## Ni5O8 [R-3m, #166]
r2SCAN+U and HSE06 results
high-frequency dielectric constant: 7.14
ionic dielectric constant: 3.44
refractive index n: 2.67
optical anisotropy Δn: 0.933
reflectivity below the band gap: 0.207
electronic polarizability volume: 21.4 Å³ per formula unit

## In2Te5 [I4/m], electrons
HSE06 with spin–orbit coupling results
thermoelectric power (TEP) at 900 K with doping of 1e+18 per cubic centimetre: -675 μV/K
thermoelectric power (TEP) at 900 K with doping of 1e+19 per cubic centimetre: -478 μV/K
thermoelectric power (TEP) at 900 K with doping of 1e+20 per cubic centimetre: -286 μV/K
thermoelectric power (TEP) at 900 K with doping of 1e+21 per cubic centimetre: -117 μV/K

## Ca2ZrMoO6 [P21/c]
r2SCAN+U and HSE06 results
highest polar LO phonon frequency: 746 cm⁻¹

## zircon-type thulium orthovanadate
r²SCAN results
Tm-projected ⟨ωph⟩: 132 cm⁻¹
V-projected ⟨ωph⟩: 436 cm⁻¹
O-projected ⟨ωph⟩: 440 cm⁻¹